| formula | case | theory | remark | reaction enthalpy at 298 K [eV] |
|---|---|---|---|---|
| reaction Mo(N(CH3)2)4(g) + 16/3 O3(g) → Mo(s) + 8 CO2(g) + 12 H2(g) + 2 N2(g) | - | ωB97M(2) with measured sublimation enthalpies | the same calculation in ωB97M-V missed its lab check | -42.82 |
| the reaction Ir(CH2CHCHCH2)Cp(g) + 3 CH3OH(g) → Ir(s) + 9/2 C2H2(g) + 3 CO(g) + 7 H2(g) | - | ωB97M-V with measured sublimation enthalpies | this method missed its lab check | 11.36 |
| the reaction Al(CH3CH(CH2)CH3)3(g) + Ir(acac)(CO)2(g) → IrAl(s) + CH3C(O)CHCCH2(g) + 2 CH3C(CH2)CH3(g) + CH3CCH(g) + 3 CO(g) + 4 H2(g) | acac: acetylacetonate | ωB97M(2) with measured sublimation enthalpies and rev-vdW-DF2's formation energy of the solid | the same calculation in ωB97M-V missed its lab check | 6.76 |
| the reaction Ti(CH3)Cl3(g) + 2 SiH3CH3(g) → TiSi2(s) + 3 CH4(g) + 3 HCl(g) | - | CCSD(T) with measured sublimation enthalpies and rev-vdW-DF2's formation energy of the solid | - | -0.06 |
| reaction Pt(CH3)2(CO)2(g) + 1/3 Si3H8(g) → PtSi(s) + 2 CO(g) + 4/3 H2(g) + 2 CH3(g) | - | ωB97M(2) with measured sublimation enthalpies and rev-vdW-DF2's formation energy of the solid | the same calculation in ωB97M-V missed its lab check | 1.74 |
| reaction MoF6(g) + 7/2 SiH3N(CH3)2(g) → MoSi2(s) + 3/2 SiF4(g) + 7/2 CH3NCH2(g) + 7 H2(g) | - | CCSD(T) with measured sublimation enthalpies and rev-vdW-DF2's formation energy of the solid | - | -6.50 |
| the reaction Ru(EtCp)2(g) + Al(CH3)3(g) → RuAl(s) + 17/7 cyclo[C(CHCH3)CHCHCHCH](g) + 53/14 H2(g) | - | ωB97M-V with measured sublimation enthalpies and rev-vdW-DF2's formation energy of the solid | this method missed its lab check | 2.92 |
| reaction RuCp2(g) + CH3CH2OH(g) → Ru(s) + 2 CpH(g) + CH3CHO(g) | - | ωB97M-V with measured sublimation enthalpies | this method missed its lab check | 0.87 |
| reaction 31 Ni(Me-amd)2(g) + 12 SiH4(g) → Ni31Si12(s) + 62 CH3NC(CH3)NCH2(g) + 55 H2(g) | Me-amd: N,N'-dimethylacetamidinate | ωB97M(2) with measured sublimation enthalpies and rev-vdW-DF2's formation energy of the solid | the same calculation in ωB97M-V missed its lab check | 48.08 |
| reaction Ru(Me-amd)2(CO)2(g) + 6 AlH3(N(CH3)3)(g) → RuAl6(s) + 6 N(CH3)3(g) + 2 CH3CHNCH3(g) + CH3NCH2(g) + 2 CO(g) + 7 H2(g) + NH3(g) | Me-amd: N,N'-dimethylacetamidinate | CCSD(T) with measured sublimation enthalpies and rev-vdW-DF2's formation energy of the solid | - | -0.05 |
| reaction 3 Ir(CH2CHCH2)3(g) + 5 SiH3CH3(g) → Ir3Si5(s) + 9 CH3CHCH2(g) + 5/2 C2H4(g) + 11/2 H2(g) | - | ωB97M-V with measured sublimation enthalpies and rev-vdW-DF2's formation energy of the solid | this method missed its lab check | -7.27 |
| the reaction Co(CH2CHCH2)(CO)3(g) + 2/3 Si3H8(g) → CoSi2(s) + 1/2 C2H4(g) + C2H2(g) + 3 CO(g) + 19/6 H2(g) | - | ωB97M-V with measured sublimation enthalpies and rev-vdW-DF2's formation energy of the solid | this method missed its lab check | 0.21 |
| reaction 4 RuCp2(g) + 26 Al(CH3)2Cl(g) → Ru4Al13(s) + 13 Al(CH3)Cl2(g) + 20 C2H2(g) + 39 CH3(g) | - | CCSD(T) with measured sublimation enthalpies and rev-vdW-DF2's formation energy of the solid | - | 97.95 |
| rhodium film growth reaction RhF₆(g) + 3 CH₃CH₂OH(g) → Rh(s) + 3 CH₃CHO(g) + 6 HF(g) | - | ωB97M(2) with measured sublimation enthalpies | the same calculation in ωB97M-V missed its lab check | -7.52 |
| reaction TaBr5(g) + 9 SiH3Cl(g) → TaSi2(s) + 5/2 SiBr2(g) + 9/2 SiCl2(g) + 27/2 H2(g) | - | CCSD(T) with measured sublimation enthalpies and rev-vdW-DF2's formation energy of the solid | - | 8.10 |
| reaction 2 RuCl4(g) + 7 [Al(CH3)2Cl]2(g) → Ru2Al3(s) + 11 Al(CH3)Cl2(g) + 17 CH3(g) | - | CCSD(T) with measured sublimation enthalpies and rev-vdW-DF2's formation energy of the solid | - | 20.88 |